Computed values

monoclinic C14H8Br2 [P21, no. 4] by r2SCAN+rVV10 → E_form 0.03 eV per atom
monoclinic RuCoLa4 [P21/c, no. 14] by r²SCAN → second-order elastic constant C11 68.7 GPa, second-order elastic constant C12 30.8 GPa, second-order elastic constant C13 36.0 GPa, second-order elastic constant C22 62.3 GPa, second-order elastic constant C23 33.0 GPa, second-order elastic constant C33 78.4 GPa
orthorhombic CoMn5Ta6 [Immm, no. 71] by r²SCAN → D(EF) 0.26 per eV per atom
tetragonal Pd2YGe2 [P4/nmm, no. 129] by r²SCAN → product of resistivity and electron mean free path along the least favourable axis 19.3 ×10⁻¹⁶ Ω m²
monoclinic TcNiO2 [C2/m, no. 12] by r2SCAN+U → mean Bader charge on nickel atoms 0.91 e, mean Bader charge on technetium atoms 1.33 e, mean Bader charge on oxygen atoms -1.12 e
triclinic BaFeB2O6 [P-1, no. 2] by r2SCAN+U shifted to the HSE06 gap → absorption threshold for vertical transitions at α = 10 μm⁻¹ 1.60 eV, photovoltaic efficiency limit of a 0.5 μm film from direct optical transitions 28.9 %
ZrTi2Ge [Cmcm] by r²SCAN → bare plasma frequency ωpl 3.13 eV, rms electron group velocity at EF 2.76 ×10⁵ m/s, ρ0 × λ 14.3 ×10⁻¹⁶ Ω m², lowest Drude plasma frequency 2.03 eV, ħω_p (max) 4.00 eV, product of resistivity and electron mean free path along the most favourable axis 8.81 ×10⁻¹⁶ Ω m²
C3H5N5O [P21/c] by r2SCAN+rVV10 → first-order pressure coefficient of the electronic gap -79.9 meV/GPa, calculated volume deformation potential of the band gap aV 1.50 eV, calculated slope of the minimum direct gap vs. ln(V/V0) 1.50 eV, bulk modulus of elasticity 18.8 GPa